h-boron nitride [P63/mmc, hexagonal], Cr_B center
functional: DD-RSH-CAM
distance from the Cr atom to its nearest neighbour, N (charge -2): 1.96 Å
displacement of the Cr atom from the lattice site (charge -2): 1.19 Å

ScAl7N8 [Cm], Cr on Al's site, an ordered alloy, on the 2a site with 4 N neighbours at a mean 1.91 Å
functional: DD-RSH-CAM
distance from the Cr atom to its nearest neighbour, N (charge +2): 1.76 Å
displacement of the Cr atom from the lattice site (charge +2): 0.01 Å
distance from the Cr atom to its nearest neighbour, N (charge +1): 1.83 Å
displacement of the Cr atom from the lattice site (charge +1): 0.04 Å
distance from the Cr atom to its nearest neighbour, N (charge 0): 1.94 Å
displacement of the Cr atom from the lattice site (charge 0): 0.11 Å